## polar orthorhombic (Pca21) ZrO₂ with Ni on 9.38% of the cation sites and compensating vacancies on 4.69% of the O sites, stress-free, Zr₂₉Ni₃O₆₁ SQS supercell, one configuration
r2SCAN+rVV10 results
mean Born effective charge of Ni: 2.14 e
mean Born effective charge of Zr: 5.32 e
mean Born effective charge of O: -2.64 e

## O₃* → O₂* + O* on Rh(111) with 9.9 × 10¹⁴ O atoms/cm² present beforehand, simulation cell of 1.01 nm² in the surface plane
harmonic transition-state theory on RPBE//rev-vdW-DF2 results
remark: the layer rearranges into a higher form than its reference, and a lower one may exist; the saddle has no imaginary mode on a rigid slab; the search may have missed a lower arrangement of the layer
log10 of the backward rate constant in s⁻¹ (300 °C, per site at unit coverages): 2.8

## monoclinic hafnium dioxide, tungsten–vacancy defect pair (WHf–VO), most favourable atomic arrangement for each defect charge
DFT (r2SCAN) results
remark: the supercell may bias an open shell's anisotropy; not checked against measurements
slope of the formation energy with tensile biaxial strain in the (001) plane (charge -1, Fermi level at the valence band top): 13 meV/%
slope of the formation energy with tensile strain under uniaxial stress along [100] (charge -1, Fermi level at the valence band top): -63 meV/%

## pseudomorphic Os on a WS₂ monolayer
rev-vdW-DF2 results
remark: the same calculation in r2SCAN+rVV10 missed its lab check on wetting
energy per atom to add monolayer 1 from the unstrained bulk metal (negative if it wets): 3.87 eV
energy per atom to add monolayer 2 from the unstrained bulk metal: 0.47 eV
energy per atom to add monolayer 3 from the unstrained bulk metal: 0.81 eV
change in surface energy from the first monolayer, against the bulk metal: 7.11 J/m²
binding energy per atom of the first monolayer against free atoms (positive if bound): 4.84 eV